Computed values

bare (100) face of TiN, reaction RuO4 → RuO3* + O* at a full inhibitor layer of butylamine (bound by BuNH2 → C4H10N* + ½ H2; 5.6 per nm²), 1.78 nm² slab cell, gas phase at 10 Pa
functional: transition-state theory on r²SCAN+rVV10
remark: not checked against measurements; an unconfirmed saddle; other bonds change too; the inhibitors move aside, over an unknown barrier; with estimated vibrations
log10 of the rate constant of the reverse reaction in s⁻¹ at 250 °C: 11.7
lg of the reactive collision probability at the surface at 250 °C: 0.0

W(110) (clean surface), reaction Ru(tmm)(CO)3 → Ru(tmm)(CO)2* + CO* (Ru(tmm)(CO)3 = tricarbonyl(trimethylenemethane)ruthenium) at a full inhibitor layer of trimethoxy(propyl)silane (bound by Si(nPr)(OMe)3 → SiC5H13O2* + CH2O* + ½ H2; 2.0 per nm²), 1.48 nm² slab cell, gas phase at 10 Pa
functional: transition-state theory on r²SCAN+rVV10
remark: not checked against measurements; a spectator ligand has slipped on or left its metal; from a constrained structure, not a true saddle; other bonds change too; the inhibitors move aside, over an unknown barrier; the top may be a constrained point on the way into the layer; with estimated vibrations
log10 of the rate constant of the reverse reaction in s⁻¹ at 250 °C: 1.2

Ru(0001)-(1×1)-H with H in fcc sites, reaction MoCl5 → MoCl4* + Cl*, 1.01 nm² slab cell, gas phase at 10 Pa
functional: transition-state theory on r²SCAN+rVV10
remark: this method missed its lab check on sticking probabilities; another reaction may be faster
log10 of the rate constant of the reverse reaction in s⁻¹ at 250 °C: 4.7

amorphous HfO2 with 6.7 OH per 100 Å² of surface, reaction O-H* + HfCl4 → O-HfCl3* + HCl at a full inhibitor layer of bis(dimethylamino)dimethylsilane (bound by SiMe2(NMe2)2 + H* → SiC4H12N* + C2H7N; 1.7 per nm²), 1.19 nm² slab cell, gas phase at 10 Pa
functional: transition-state theory on HSE06-D3(BJ)//r²SCAN+rVV10
remark: not checked against measurements; one patch of a glass that a learned potential made; other bonds change too; with estimated vibrations
log10 of the rate constant of the reverse reaction in s⁻¹ at 250 °C: -4.2
Arrhenius activation energy of the gaseous product's desorption step, 250 °C: 0.33 eV
lg(k_des/s⁻¹) for gaseous product desorption, T = 250 °C: 11.1

a-Al2O3 surface covered with fluorine at 7.2 atoms/nm², reaction F* + aniline → NHPh* + HF, 1.11 nm² slab cell, gas phase at 10 Pa
functional: transition-state theory on rev-vdW-DF2//r²SCAN+rVV10
remark: this method missed its lab check on sticking probabilities; one patch of a glass that a learned potential made; the slab has a lower form
log10 of the rate constant of the reverse reaction in s⁻¹ at 250 °C: 12.0
lg of the reactive collision probability at the surface at 250 °C: -9.3